Ag2CdSiSeTe3 in Cm (-2.4% biaxial strain in the (100) plane) was studied in mBJ, where its calculated lowest direct bandgap equals 1.153 eV. Within vdW-DF-cx, monoclinic VMnSe4 in P2/m, no. 10 is found to have a magnetic moment per atom of 0.68 μB/atom. Ti3MoCN3 in R3m was studied in DFT-PBEsol, where its DOS within ~0.2 eV of E_F equals 0.414 states/eV per atom, its Hill-averaged shear modulus G_H equals 190.8 GPa, its modulus of elasticity (Hill average) equals 473.9 GPa, its elastic modulus C11 equals 557.1 GPa, its elastic modulus C12 equals 168.3 GPa and its elastic modulus C13 equals 194.5 GPa. Within PBEsol+D3(BJ), cubic ordered Mg0.75Hg0.25S in P-43m, no. 215 is found to have a volume of 22.9 Å^3/atom.